DFT results

crystal & symmetry & method & energy above the convex hull [meV per atom] & atomization energy per atom [eV atom⁻¹] & crystal density [g/cm³] & formation energy per atom including spin-orbit coupling [eV atom⁻¹] \\
\hline
Na$_3$In$_3$SnS$_8$ & R-3m, No. 166 & DFT (r2SCAN) & 0.0 & 3.48 & 3.92 & -0.991 \\